{"compound": "bixbyite In₂O₃", "space_group": "Ia-3, #206", "system": "Pd at the In position, charge +1, on the In site with 6 O at 2.18 Å, atom: In with 6 O at 2.11 to 2.22 Å, 3.8 Å from the defect", "method": "r2SCAN", "Bader charge of In (ground state) [e]": 1.93, "change in the Bader charge of In (from the perfect crystal) [e]": 0.00}
{"compound": "an intermediate of the gas-phase silylation RhCl(CO)2 + Si2H6 → Rh(SiH3)(CO)2 + SiH3Cl", "system": "singlet, whose only reacting bonds are the old Rh-Cl and the new Rh-Si, off the path", "method": "ωB97X-D3(BJ)", "Si-Cl distance (bond that the reaction forms) [Å]": 4.42, "Si-Cl Mayer bond order (bond that the reaction forms)": 0.04}
{"compound": "surface reaction SiH₂Cl_ads → SiHCl_ads + H_ads on single-crystal W(110)", "method": "rev-vdW-DF2", "Si-H distance in the transition state (breaking bond) [Å]": 2.18, "magnitude of the transition state's imaginary frequency (rigid slab) [cm-1]": 434, "net Bader charge on the adsorbate in the transition state [e]": -0.64}
{"compound": "wurtzite GaN:Ca (12.5% of cation sites) with compensating N vacancies (4.17% of N sites)", "system": "stress-free, one quasi-random Ga42Ca6N46 cell, uniform polarization reversal through the layered hexagonal structure", "method": "r2SCAN", "remark": "not checked against measurements", "switching barrier [meV per formula unit]": 341.7, "energy of the reversed state relative to the start, with the dopants left in place [meV per formula unit]": -6.3, "spontaneous polarization (half the charge switched along c) [μC/cm²]": 113.0}
{"compound": "Mo-O bond breaking by Cl⁻(aq) in MoO₃ modeled as a MoO₂(OH)-OMoO₂OH cluster", "system": "3 further explicit waters, etchant at 1 mol/L, a path on which the metal first binds the new group", "method": "ωB97M-V/SMD//B3LYP-D4", "remark": "this method missed its lab check; the vibrations don't confirm a saddle; includes the metal's uptake of water; the metal may hold too few waters; forms with a further bridge, which can be much lower, were left out", "Gibbs energy of the second transition state relative to the separated reactants (Mo-O breaks, 25 °C) [kJ/mol]": 23.6}
{"compound": "substrate-free ZrO₂ film with a thickness of 8 cation layers, cut parallel to the (011) plane of the polar Pca21 crystal", "system": "polar axis c, with 1 × (O replaced by 2 F) on each face per 38 Å² cell, faces named by its polarization as cut", "method": "r2SCAN+rVV10", "remark": "not checked against measurements; the film left that phase as it relaxed, and what it became depends on the search", "change from the bulk in the spacing between cation layers 7 and 8 (counted from the polarization's positive face) [%]": -17.0}
{"compound": "isolated Na⁰–Sr⁰ atom pair", "system": "lowest electronic state found, relative to the separate atoms", "method": "scalar-relativistic MP2", "remark": "not checked against measurements", "interaction energy (1.3 Å apart) [eV]": 30.60, "interaction energy (1.4 Å apart) [eV]": 21.83, "interaction energy (1.5 Å apart) [eV]": 15.80, "interaction energy (1.6 Å apart) [eV]": 11.64, "interaction energy (1.8 Å apart) [eV]": 6.766, "interaction energy (2 Å apart) [eV]": 4.307}
{"compound": "gas-phase reaction TiCl4(thf) → TiCl4 + THF", "system": "thf: tetrahydrofuran", "method": "ωB97M-V//PBE0-D3(BJ)", "remark": "not checked against measurements", "bond dissociation enthalpy at 298 K [kJ/mol]": 57.0, "Gibbs energy of reaction at 298 K and 1 bar [kJ/mol]": 9, "Gibbs energy of reaction at 500 K and 1 bar [kJ/mol]": -25, "Gibbs energy of reaction at 700 K and 1 bar [kJ/mol]": -58}
{"compound": "wurtzite ZnO", "space_group": "P63mc", "system": "N on O's site next to a vacancy of Zn, charge -2, spin 1/2, about Cs symmetry, nucleus: O with 3 Zn at 1.88 Å, 3.64 Å from the atom with the most spin", "method": "PBEsol on HSE06 geometries", "isotropic ¹⁷O hyperfine coupling a [MHz]": -0.95, "axial ¹⁷O hyperfine coupling b (A∥ = a + 2b) [MHz]": -1.32, "quadrupole coupling eQVzz/h of ¹⁷O [MHz]": 4.30, "net spin on the atom (in its Voronoi cell) [electrons]": 0.007}
{"compound": "3C-SiC", "space_group": "F-43m, #216", "system": "In at the Si position, charge -1, no free-carrier scattering, 1e20 defects/cm³", "method": "PBEsol (partly with r2SCAN force constants) + T-matrix and Boltzmann transport", "remark": "the same calculation in r2SCAN missed its lab check on dopants that give free carriers; the defect's scattering is probably a little low; from a small supercell, whose images affect the defect strongly", "mean phonon-defect scattering rate (2 THz) [ns⁻¹]": 1.3, "mean phonon-defect scattering rate (3 THz) [ns⁻¹]": 18, "mean phonon-defect scattering rate (4 THz) [ns⁻¹]": 450, "mean phonon-defect scattering rate (6 THz) [ns⁻¹]": 88, "mean phonon-defect scattering rate (8 THz) [ns⁻¹]": 72, "mean phonon-defect scattering rate (12 THz) [ns⁻¹]": 75}
{"compound": "cyclo[C(C(C)(CH₃))CHCHC(CH₂)CHCH](ads) on Ru(10-11)", "method": "rev-vdW-DF2", "shortest bond from adsorbate C to surface Ru [Å]": 2.13, "longest C-C bond length within the adsorbate [Å]": 1.51}
{"compound": "SiO₂ (amorphous, 4.1 surface OH per nm²)", "system": "C atom (in C3H8HfN; bonded to 3 H and C) of the adsorbed product of the step O-H* + (O)2Hf(NEtMe)2* → (O)3Hf(NEtMe)* + HNEtMe (earlier: Hf(NEtMe)4 binds at O-H and loses NEtMe as HNEtMe, then the grafted group loses NEtMe as HNEtMe to another O-H), coverage 0.69 per nm²", "method": "PBEsol ΔSCF on r2SCAN+rVV10 geometries", "remark": "not checked against measurements; one small patch, and a learned potential made the glass; the surface is metastable, as it has a lower form; the product may have lower forms", "core-level C 1s binding-energy shift (relative to C bonded to 3 H and C in gaseous Hf(NEtMe)4) [eV]": 0.33}
{"compound": "substrate-free HfO₂ film with a thickness of 6 cation layers, cut parallel to the (001) plane of the polar Pca21 crystal", "system": "polar axis c, with 4 H2O taken up on each face and 1 × (H⁺ taken off on the positive face and H⁺ added on the negative face) per 26 Å² cell", "method": "HSE06 on r2SCAN+rVV10 geometries", "remark": "not checked against measurements", "surface energy (mean of both faces, relative to the crystal and free H2O at 0 K) [J/m2]": -0.73, "energy relative to the bulk monoclinic (P21/c) phase and free H2O at 0 K [meV per cation]": -127.6, "energy of the crystal that it was cut from relative to the bulk monoclinic (P21/c) phase [meV per cation]": 72.4}
{"compound": "intermediate in the aqueous cleavage of the Si-C bond of Si(OH)3-CH2NH2 (a cluster model of a low-k film, as made or after a plasma) by water", "system": "3 further explicit waters, in pure water, associative path; at this point: adduct", "method": "ωB97M-V/SMD//B3LYP-D4", "Si-C Wiberg bond order (bond to the leaving group)": 0.68, "intrinsic atomic orbital charge on the central Si [e]": 1.77, "intrinsic atomic orbital charge on the leaving C [e]": -0.58}
{"compound": "ordered In₀.₇₅Al₀.₂₅As", "space_group": "P-43m, #215", "system": "Na at the Al position, an ordered alloy", "method": "r2SCAN+rVV10", "distance from the Na atom to its nearest neighbour, As (charge 0) [Å]": 2.78, "displacement of the Na atom from the lattice site (charge 0) [Å]": 0.59, "distance from the Na atom to its nearest neighbour, As (charge -1) [Å]": 2.73, "displacement of the Na atom from the lattice site (charge -1) [Å]": 0.54}
{"compound": "NH₂CH₂CH₂NH₂ on the Al/Ni-terminated (110) surface of NiAl", "method": "detailed balance with unit sticking on r2SCAN+rVV10//rev-vdW-DF2", "remark": "the same calculation in rev-vdW-DF2 missed its lab check on binding energies", "log10 of the desorption rate constant in s⁻¹ (200 °C)": 1.0, "log10 of the desorption rate constant in s⁻¹ (300 °C)": 3.9, "log10 of the desorption rate constant in s⁻¹ (400 °C)": 6.0}
{"compound": "gaseous Rh(NH3)⁻", "system": "triplet, anion of: amminerhodium", "method": "r2SCAN-D4//ωB97X-D3(BJ)", "remark": "the singlet is spin-contaminated, so the true gap is probably about twice this; more diffuse functions might bind the anion more; the ion is at best metastable", "electronic energy of the singlet relative to the triplet [eV]": 0.42}
{"compound": "amorphous gallium zinc oxide with an atomic Ga:Zn ratio of 2:1", "system": "Zn atom (neighbours O at 1.90, 1.95 and 2.04 Å; H at 1.79 Å; nearest metal Zn at 2.80 Å; 1.79 Å from the defect) at interstitial H (charge 0; as H on metal; nearest metals Zn at 1.7 Å, Zn at 1.8 Å, Zn at 2.1 Å, Ga at 3.3 Å and Ga at 3.5 Å)", "method": "r2SCAN", "remark": "a learned potential made the glass; this form is never the stable one in HSE06", "net s spin on the atom (in its PAW sphere) [electrons]": -0.005, "net p spin on the atom (in its PAW sphere) [electrons]": 0.005, "net d spin on the atom (in its PAW sphere) [electrons]": 0.030}
{"compound": "an O vacancy near the interface of amorphous HfO2 on amorphous InGaZnO4", "system": "6.3 Å into the amorphous InGaZnO4 from interface 1, at a site bonded to 2 Ga + 1 In", "method": "HSE06", "remark": "one site in one model", "net spin moment (charge state +1) [μB]": 1, "shortest distance across the vacancy, Ga-In (charge state +1) [Å]": 3.30, "largest Hirshfeld spin of one atom, on Ga (charge state +1) [μB]": 0.38}
{"compound": "hydroxylated rutile SnO2(110), with 4.7 terminal OH and 4.7 bridging OH per nm²", "system": "butanethiol adsorbed, 1.29 nm² cell, gas at 10 Pa", "method": "transition-state theory on HSE06-D3(BJ)//r2SCAN+rVV10", "remark": "not checked against measurements; sensitive to the slab's thickness", "log10 of the equilibrium fractional coverage by the intact molecule, ignoring reactions (250 °C)": -6.9}
{"compound": "MgAl₂O₄ spinel", "space_group": "Fd-3m, #227", "system": "As interstitial", "method": "HSE06", "remark": "a lower state may be missing; this method missed its lab check", "highest stable charge [e]": 5}
{"compound": "the gas-phase dissociation WMe6 → WMe5 + CH3", "method": "PBE0-D3(BJ)//ωB97X-D3(BJ)", "remark": "not checked against measurements", "bond dissociation energy at 0 K [eV]": 1.44}
{"compound": "amorphous InGaZnO4 of low density (5.53 g/cm³)", "system": "Zn atom (neighbours O at 1.88, 1.88, 1.95 and 2.03 Å; nearest metal In at 2.96 Å; 3.88 Å from the defect) at interstitial H (charge +1; as a hydroxyl; nearest metals Zn at 2.4 Å, In at 2.6 Å, In at 2.7 Å, Ga at 2.9 Å and In at 3.4 Å)", "method": "r2SCAN", "remark": "not checked against measurements; a learned potential made the glass; includes a lasting rearrangement of the glass; without the cell's charged background, about 0.2 eV higher per unit of positive charge; with the core hole its sign may differ", "initial-state Zn 1s binding-energy shift (relative to its element's mean in the defect-free film) [eV]": -0.21, "initial-state Zn 1s binding-energy shift (relative to the same atom without the defect) [eV]": -0.15}
{"compound": "polar orthorhombic (Pca21) HfO₂ with Mg on 6.25% of the cation sites and compensating vacancies on 3.12% of the O sites", "system": "stress-free, one quasi-random Hf30Mg2O62 cell, uniform polarization reversal with the polar and spacer layers swapping roles", "method": "r2SCAN", "remark": "not checked against measurements; another path to the same state is lower", "switching barrier [meV per formula unit]": 89.7}
{"compound": "gas-phase reaction PdCl2 → PdCl + Cl", "method": "a collision-limit estimate on r2SCAN-D4//PBE0-D3(BJ)", "remark": "not checked against measurements; spin-orbit coupling is treated only roughly; the program warned about an electronic state", "log10 of an upper bound on the high-pressure rate constant in s⁻¹ (200 °C)": -12.8, "log10 of an upper bound on the high-pressure rate constant in s⁻¹ (300 °C)": -7.7, "log10 of an upper bound on the high-pressure rate constant in s⁻¹ (400 °C)": -4.1}
{"compound": "SiCl* + H* → HCl* + Si* on tetragonal WSi₂ (112), Si-terminated surface", "method": "RPBE//rev-vdW-DF2", "activation barrier from the separately adsorbed reactants [eV]": 1.54}
{"compound": "a-InGaZnO (In:Ga:Zn = 3:2:1)", "system": "O atom (bonded to 3 In and 1 Ga; 2.78 Å from the defect) at an O vacancy holding one H (charge -1; as H on metal; the missing O was bonded to 3 In and 1 Ga; nearest metals Ga at 1.6 Å, In at 1.7 Å, In at 2.3 Å, In at 2.5 Å and Ga at 3.7 Å)", "method": "LAK on r2SCAN geometries", "remark": "such values missed their lab check; a learned potential made the glass; it may ionize in a larger cell; metals trap two of the electrons, and in HSE06 such forms are almost never as stable as charge +1", "quadrupole coupling C_Q of ¹⁷O [MHz]": 2.66}
{"compound": "amorphous Si₃N₄ with surface densities of 4.3 NH₂ and 4.3 NH per nm²", "system": "reaction N-H* + Hf(NMe2)4 → N-Hf(NMe2)3* + HNMe2 (Hf(NMe2)4 = tetrakis(dimethylamido)hafnium) at a full inhibitor layer of 1,2,4-triazole (bound by triazole + NH2* → C2H2N3* + NH3; 3.4 per nm²), less one molecule per cell,, 1.16 nm² cell", "method": "r2SCAN+rVV10", "remark": "one patch of a glass that a learned potential made; the slab has a lower form", "Bader charge of the reacting Hf atom at the transition state [e]": 2.41}
{"compound": "a-InGaZnO (In:Ga:Zn = 3:1:2)", "system": "O atom (bonded to 3 In and 1 Zn at 1.92 to 2.23 Å), defect-free, quenched sample 1", "method": "r2SCAN", "remark": "such values missed their lab check; a learned potential made the glass; the sign means little, as η is near 1", "quadrupole coupling C_Q of ¹⁷O [MHz]": 1.44, "field-gradient asymmetry η": 0.93}
{"compound": "rutile TiO2", "space_group": "P42/mnm", "system": "interstitial C", "method": "r2SCAN with HSE06 band edges + a polaron self-interaction correction", "remark": "a lower state may be missing; the host's gap is unsure", "transition level above valence band (+4/+3) [eV]": 3.09, "transition level below conduction band (+4/+3) [eV]": 0.29}
{"compound": "the product complex of the gas-phase ligand exchange RhCl(PF3)2 + Si2H6 → RhH(PF3)2 + SiH3SiH2Cl", "system": "singlet", "method": "ωB97M-V//ωB97X-D3(BJ)", "remark": "not checked against measurements", "enthalpy at 298 K relative to the separated reactants [kJ/mol]": -145.9}
{"compound": "Si DB backed by three C atoms near the 4H-SiC(1-100)/SiO₂ interface", "system": "0.3 Å into the 4H-SiC from interface 2, total charge 0, reaction: Si• + H2 → Si-H + H", "method": "LC-ωPBE", "remark": "one path at one site in one model; the end is hardly a minimum; the same calculation in HSE06 missed its lab check", "energy of the final state relative to the neutral dangling bond alone and H2 in the gas [eV]": 0.83}